AlBrCl2 adsorbed on Al/Sc-terminated Al3Sc(111) | detailed balance with unit sticking on rev-vdW-DF2 (remark: this method missed its lab check on binding energies) | log₁₀ of the desorption rate coefficient in s⁻¹ at 200 °C -3.7 | log₁₀ of the desorption rate coefficient in s⁻¹ at 300 °C -0.2 | log₁₀ of the desorption rate coefficient in s⁻¹ at 400 °C 2.2
hydroxylated (101) face of α-cristobalite SiO2 with 4.9 OH nm⁻² present as single silanols, band of the O-H stretch of hydrogen-bonded OH bonded to Si (the lower in wavenumber of 2 such; one mode per cell) at the reacting site after the step O-H* + SiMe2(NMe2)2 → O-SiMe(NMe2)2* + CH4, 1.6 nm² cell | PBEsol (remark: the product may have lower forms) | average bond length for the stretching mode 1.060 Å
one Y atom on free-standing monolayer graphene with a pore from four removed atoms (one C and its three nearest neighbours) edged by 6 atoms each bearing one H | RPBE on r2SCAN+rVV10 geometries (remark: the same calculation in r2SCAN+rVV10 missed its lab check) | E_sheet + E_free atom − E_sheet+atom at the most stable site 2.83 eV | energy at the top of the pass-through barrier, relative to the atom far from the sheet -2.24 eV | energy at the most stable site relative to an adatom on the pristine sheet -1.88 eV | energy difference between the penetration transition state and an adatom on the pristine sheet, positive if the transition state is higher -1.29 eV
bare, unpassivated (110) NiAl, surface Ni atom (bonded to 6 Al and 4 Ni, and to Al of the adsorbate; 0.2 Å below the adsorbate-free surface's top heavy atom) beside intact adsorbed AlMeCl2, coverage 1.08 per nm² | r2SCAN on r2SCAN+rVV10 geometries | net Bader charge of the nickel atom in the ground state -2.38 e | QTAIM charge of Ni in the presence of the core hole, including the hole's charge -1.62 e
fluorinated α-Al2O3(0001), with 15.3 bridging F per nm², recoil ejection of AlF from the surface, kick along the outward normal to the group AlF as a whole with ligands that it shared with its neighbours, which has 3 Al-O, 2 Al-F and 1 F-Al bonds to the surface and whose Al lies 0.84 Å below the highest atom, 1.37 nm² cell at 0 K | RPBE on r2SCAN geometries (remark: not checked against measurements) | unrelaxed binding energy of AlF (cost of removal as a neutral unit, all atoms fixed) 11.33 eV
gas-phase dissociative electron attachment e⁻ + ReMe → Re + CH3⁻ | r2SCAN-D4//ωB97X-D3(BJ) (remark: not checked against measurements) | thermochemical threshold Eth(0 K) 2.34 eV
amorphous phase of InGaZnO4 (270 K/ps quench), O atom (bonded to 2 In and 1 Ga; to 3 In and 1 Ga without the defect; 2.19 Å from the defect) at an O vacancy (charge 0; the missing O was bonded to 2 In and 1 Ga; nearest metals Ga at 1.1 Å, In at 2.0 Å, In at 3.0 Å, Zn at 3.2 Å and In at 3.6 Å) | r²SCAN (remark: not checked against measurements; a learned potential made the glass; includes a lasting rearrangement of the glass; with the core hole its sign may differ) | initial-state contribution to the O 1s binding energy shift from the average over O atoms in the defect-free film 0.14 eV | ΔEB(O 1s, initial state) with respect to the same site in the defect-free cell -0.24 eV
Al(CH3)2* dissociation into Al(CH3)* and CH3* on Mo(321) | rev-vdW-DF2 | d(Al–C) at the transition state for the bond being cleaved 2.77 Å | imaginary frequency of the transition state (magnitude, rigid slab) 94 cm⁻¹ | transition-state net Bader charge of the adsorbate 0.11 e | ZPVE correction to the forward barrier height -0.02 eV
gas-phase reaction RhCp(CO)(OH2) → RhCp(OH2) + CO | a collision-limit estimate on ωB97M(2)//PBE0-D3(BJ) (remark: not checked against measurements) | log10 k∞ (s⁻¹), upper bound, 200 °C -5.7 | log10 k∞ (s⁻¹), upper bound, 300 °C -1.4 | log10 k∞ (s⁻¹), upper bound, 400 °C 1.6
reaction Ru(EtCp)(dmpd)* + H* → Ru(EtCp)* + Hdmpd* on Ru(0001) precovered with 10.1 H per nm², 1.59 nm² cell, Hdmpd: 2,4-dimethyl-1,3-pentadiene, dmpd: 2,4-dimethylpentadienyl | harmonic transition-state theory on optB88-vdW//rev-vdW-DF2 (remark: the same calculation in rev-vdW-DF2 missed its lab check on clean surfaces' barriers; the barrier may be too high, as the path starts above the reactants' lowest state; the search may have missed a lower arrangement of the layer; the path may rise further; only an estimate, as no saddle converged; may be too fast, as any rise to the separated fragments isn't counted) | 200 °C forward rate constant per site at unit coverages, log10(k/s⁻¹) -0.2 | 300 °C forward rate constant per site at unit coverages, log10(k/s⁻¹) 2.2 | 400 °C forward rate constant per site at unit coverages, log10(k/s⁻¹) 3.9
β-Si3N4(0001) (6.0 NH2/nm², 6.0 NH/nm²), O atom (bonded to C and Al; accepting 2 H bonds from N) of intact adsorbed AlMe2(OiPr), coverage 0.67 per nm² | r2SCAN ΔSCF on r2SCAN+rVV10 geometries (remark: its lab check passed, but had no case like this) | O 1s core-level binding energy (CLBE, from the surface's pre-adsorption vacuum level, aligned to one measured peak) 534.63 eV
amorphous In-Ga-O with In:Ga = 1:1, In atom (bonded to 6 O; to 5 O without the defect; 2.72 Å from the defect) at interstitial H (charge +1; as a hydroxyl; nearest metals In at 2.7 Å, In at 2.7 Å, In at 2.7 Å, Ga at 3.0 Å and In at 3.3 Å) | HSE06 on r2SCAN geometries (remark: such values missed their lab check, which had only other elements; a learned potential made the glass; the sign means little, as η is near 1) | quadrupole coupling constant C_Q of ¹¹⁵In 181 MHz
monoclinic HfO2(-111) hydroxylated to 2.3 bridged and 2.3 terminal OH groups/nm², Hf atom (in C9H17HfN2O3; bonded to 2 N and 5 C, and to 2 O of the surface) of the adsorbed product of the step O-Hf(C5H5)(NMe2)2* + O3 → O-Hf(C5H5)(NMe2)(NMeCH2-OOOH)* (earlier: HfCp(NMe2)3 binds at O-H and loses NMe2 as HNMe2), coverage 0.76 per nm² | HSE06 ΔSCF on r2SCAN+rVV10 geometries (remark: not checked against measurements; the product may have lower forms; less sure for a transition metal in a compound) | Hf 4f7/2 CLS (reference: Hf coordinated to 3 N and 5 C in a free CpHf(NMe2)3 molecule) 0.78 eV
adsorbate-free Ir (111) facet, F atom (in F3S; bonded to S; one of 3 alike) of reacted SF6 (split into F3S (on Ir) and 3 × F (on Ir)), coverage 0.98 per nm² | PBEsol ΔSCF on r2SCAN+rVV10 geometries (remark: its lab check passed, but had no case like this; other products may be lower) | binding energy Eb of the fluorine 1s level with respect to the Fermi energy after calibration to one experimental line 686.48 eV
a free-standing (001) film of 3 cation layers cut from α-PbO2-type (Pbcn) TiO2, indexed on a 4.5 × 5.5 × 4.9 Å cell, bare | HSE06 on r2SCAN+rVV10 geometries (remark: not checked against measurements) | surface energy per unit area (mean of both faces) 1.3 J/m^2 | unsigned vacuum potential jump ΔV_vac between opposite faces 0.00 eV
gas-phase dissociative ionization e⁻ + InMe(NMe2) → InMe + NMe2⁺ + 2 e⁻ | PBE0-D3(BJ)//ωB97X-D3(BJ) (remark: not checked against measurements; a ground state's spin is unsure; the ion is taken intact, though it has a lower isomer) | thermochemical threshold Eth(0 K) 9.71 eV
WSi2 in I4/mmm, tetragonal, Ni on W's site at the stacking fault on (110), with a shift of 1/4[1-11] | r²SCAN (remark: not checked against measurements) | ΔE_seg (site adjacent to the fault plane, nearest position, negative = segregation favored) 0.401 eV | segregation energy at the lowest-energy site near the fault (negative = bound) -0.384 eV
bare (110) face of tungsten, reaction HfCl4 → HfCl3* + Cl* at a full inhibitor layer of trichloro(propyl)silane (bound by Si(nPr)Cl3 → SiC3H7* + 3 Cl*; 1.3 per nm²), less one molecule per cell,, 1.48 nm² cell, gas at 10 Pa | transition-state theory on optB88-vdW//r2SCAN+rVV10 (remark: not checked against measurements; the product can fall back, so it assumes a further step that takes 1 s; with estimated vibrations) | log₁₀ of the net reaction rate per surface site (s⁻¹) at 150 °C, side reactions ignored -0.3 | log₁₀ of the net reaction rate per surface site (s⁻¹) at 250 °C, side reactions ignored -0.1 | log₁₀ of the net reaction rate per surface site (s⁻¹) at 350 °C, side reactions ignored 0.0
undercoordinated Si atom with one dangling bond and one bond each to Ge, O and Si in the vicinity of the interface of SiO2 with strained Si0.5Ge0.5(001) lattice-matched to Si, 0.7 Å into the Si0.5Ge0.5 from interface 2, total charge +1, reaction: among the atoms of Si-H + H on an anion, a step that breaks O-H and forms H-H | HSE06 (remark: one path at one site in one model; the H2 is bound to the site; this method missed its lab check) | energy of the final state relative to the initial state 0.15 eV
[SbF3(H2O)2] in water, roughly square pyramidal, singlet | ωB97M-V/SMD//B3LYP-D4 with 12 explicit outer waters | total IAO charge on the outer water molecules 0.18 e
aqueous SiH2(NH2)-NHSiH3 + HF2⁻ reaction (Si–N cleavage, cluster model of hydrogen-rich nitride or polysilazane), 3 further explicit waters, etchant at 1 mol/L, associative path | r2SCAN-D4/SMD//B3LYP-D4 (remark: this method missed its lab check; the change with temperature is unreliable; probably overstates the barrier, as another protonated group would leave first; ωB97M-V's Si-N barriers are far below those from measured etch rates) | common logarithm of the transition-state theory (TST) rate per bond per second in 1 molar etchant at 80 °C 6.3
amorphous In2O3, O atom (neighbours In at 2.07 Å (which has 5 O), In at 2.23 Å (5 O), In at 2.23 Å (5 O), In at 2.45 Å (6 O); 2.59 Å from the defect) at interstitial H (charge -1; as H on metal; nearest metals In at 1.8 Å, In at 1.9 Å, In at 2.8 Å, In at 2.9 Å and In at 3.5 Å) | LAK ΔSCF on r2SCAN geometries (remark: not checked against measurements; a learned potential made the glass; usually not the lowest form at this charge; without the cell's charged background, about 0.2 eV higher per unit of positive charge) | core-electron binding energy shift ΔCEBE of O 1s from the O mean in the defect-free film -0.39 eV
CH3C(C)(CH3)NH2* dissociation into CH3C(C)CH3* and NH2* on Ni(111) | harmonic transition-state theory on rev-vdW-DF2 (remark: this method missed its lab check on barriers) | log10(k1/s⁻¹), forward step, T = 200 °C 3.0 | log10(k1/s⁻¹), forward step, T = 300 °C 4.9 | log10(k1/s⁻¹), forward step, T = 400 °C 6.2 | log10 of the site-normalized backward rate constant in s⁻¹ at unit coverages, 300 °C 1.5
reaction Ru(tmm)(CO)3* → Ru(CH2C(CH)CH2)(CO)3* + H* on Ru/Si-terminated CsCl-type RuSi(110) precovered with 2.4 tmm per nm², 1.7 nm² cell, tmm: trimethylenemethane | harmonic transition-state theory on RPBE//rev-vdW-DF2 (remark: may be too fast, as any rise to the separated fragments isn't counted) | log10 of the unblocked reaction probability per gas-surface encounter at 300 °C (no blocking by the layer) -26.6
the gas-phase dissociative ionization e⁻ + GeH3(SiMe3) → GeH3⁺ + SiMe3 + 2 e⁻ | PBE0-D3(BJ)//ωB97X-D3(BJ) (remark: not checked against measurements) | thermochemical threshold Eth(0 K) 11.18 eV
aqueous conversion of [Ce(H2PO4)(H2O)7]²⁺ (square antiprismatic, doublet, ligand bound by 1 phosphoryl O, protonated at phosphoryl O ×2) to [Ce(H2PO4)(H2O)8]²⁺ (capped square antiprismatic, doublet, ligand bound by 1 phosphoryl O, protonated at phosphoryl O ×2), balanced by liquid water; ligand, in any protonation state: phosphate | r2SCAN-D4/SMD//B3LYP-D4 with no outer waters (remark: not checked against measurements; Ce's f orbital was held fixed, which can move it by several kJ/mol) | standard-state Gibbs free energy change (25 °C) 2.3 kJ mol⁻¹
[VO2(C4H6O6)(H2O)3]+ in water, distorted octahedral, singlet, ligand bound by 1 carboxyl O, protonated at alcohol O ×2 and carboxyl O ×2; ligand, in any protonation state: L-tartrate | ωB97M-V/SMD//B3LYP-D4 with no outer waters | V–ligand Wiberg bond order (carboxyl O donor) 0.15 | lowest vanadium–oxido Wiberg bond order 1.92 | WBI_max(V=O) 1.94 | lowest V–O(H2O) WBI 0.19 | V–H₂O Wiberg bond order (highest value) 0.37
the reaction CH3O* → CH3* + O* on N-terminated ε-TaN(10-11) | harmonic transition-state theory on optB88-vdW//rev-vdW-DF2 (remark: the same calculation in rev-vdW-DF2 missed its lab check on barriers) | log10(k1/s⁻¹), forward step, T = 200 °C 0.7 | log10(k1/s⁻¹), forward step, T = 300 °C 2.8 | log10(k1/s⁻¹), forward step, T = 400 °C 4.3 | log10 of the site-normalized backward rate constant in s⁻¹ at unit coverages, 300 °C -11.5
neutral Ar atom interacting with a neutral Y atom in vacuum, lowest electronic state found, spin-unrestricted | scalar-relativistic r2SCAN (remark: spin-contaminated, so the true ground state's may differ) | twice the total spin projection (2S_z) at 3.5 Å 1
gas-phase reaction SiH2(NMe2)2 → SiH2(NMe2) + NMe2 | ωB97M(2)//PBE0-D3(BJ) (remark: not checked against measurements) | bond-breaking enthalpy at 298 K 394.8 kJ mol⁻¹
Al in Fm-3m, randomly placed interstitial H atoms, 2.9 per 100 lattice sites | PBEsol | typical spacing from one hydrogen atom to the closest other hydrogen atom 5.52 Å | typical nearest-neighbor distance from H to Al 1.86 Å | typical spacing from one aluminum atom to the closest other aluminum atom 2.82 Å
bond scission in TiF3* yielding TiF2* + F* on TiSi2(111) (Strukturbericht C54, Si-terminated, 8.8 preadsorbed Si* per nm²), 1.36 nm² cell | harmonic transition-state theory on r2SCAN+rVV10//rev-vdW-DF2 (remark: the same calculation in rev-vdW-DF2 missed its lab check on clean surfaces' barriers) | log10(k1/s⁻¹), forward step, T = 200 °C 6.8 | log10(k1/s⁻¹), forward step, T = 300 °C 7.7 | log10(k1/s⁻¹), forward step, T = 400 °C 8.3 | log10 of the site-normalized backward rate constant in s⁻¹ at unit coverages, 300 °C 6.3